Calculated properties

β-Si3N4(0001) with 6.0 OH/nm² and 6.0 NH/nm², reaction O-H* + SiMe2(NMe2)2 → O-SiMe2(NMe2)* + HNMe2 (SiMe2(NMe2)2 = bis(dimethylamino)dimethylsilane), in-plane cell area 1.50 nm², pressure of the gas 10 Pa by transition-state theory on rev-vdW-DF2//r²SCAN+rVV10 (remark: not checked against measurements; the slab has a lower form) => Arrhenius activation energy for product desorption into the gas phase at 250 °C 0.78 eV, log10 of the rate coefficient for desorption of the gaseous product in s⁻¹ at 250 °C 9.1
amorphous SiO2 with 4.1 OH/nm², reaction [C2H3O2]* + Mo(cht)(CO)3 → [C2H3O2]Mo(cht)(CO)2* + CO (Mo(cht)(CO)3 = tricarbonyl(cycloheptatriene)molybdenum) at a full inhibitor layer of acetic acid (bound by AcOH + OH* → C2H3O2* + H2O; 3.4 per nm²), in-plane cell area 1.45 nm², pressure of the gas 10 Pa by transition-state theory on ωB97M-V//r²SCAN+rVV10 (remark: not checked against measurements; one patch of a glass that a learned potential made; the slab has a lower form; with estimated vibrations) => Arrhenius activation energy for product desorption into the gas phase at 250 °C 0.17 eV, log10 of the rate coefficient for desorption of the gaseous product in s⁻¹ at 250 °C 12.0
amorphous HfO2 with 6.7 OH/nm², reaction C5H13O3Si* + H2 → C5H14O3Si + H* at a full inhibitor layer of trimethoxy(propyl)silane (bound by Si(nPr)(OMe)3 + H* → SiC5H13O2* + CH4O; 2.5 per nm²), in-plane cell area 1.19 nm², pressure of the gas 10 Pa by transition-state theory on r²SCAN+rVV10 (remark: this method missed its lab check on layers' densities and losses; one patch of a glass that a learned potential made; the reference surface relaxed to a lower form; with estimated vibrations) => Arrhenius activation energy for product desorption into the gas phase at 250 °C 1.12 eV, log10 of the attempt frequency for desorption of the volatile product in s⁻¹ at 250 °C 21.3, log10 of the rate coefficient for desorption of the gaseous product in s⁻¹ at 250 °C 10.5
amorphous Al2O3 with 7.2 OH/nm², reaction O-H* + MoO2Cl2 → O-MoO2Cl* + HCl at a full inhibitor layer of HCOOH (bound by HCOOH + OH* → CHO2* + H2O; 4.5 per nm²), less one molecule per cell,, in-plane cell area 1.11 nm², pressure of the gas 10 Pa by transition-state theory on ωB97M-V//r²SCAN+rVV10 (remark: not checked against measurements; one patch of a glass that a learned potential made; the slab has a lower form; with estimated vibrations) => Arrhenius activation energy for product desorption into the gas phase at 400 °C 0.35 eV, log10 of the rate coefficient for desorption of the gaseous product in s⁻¹ at 400 °C 12.4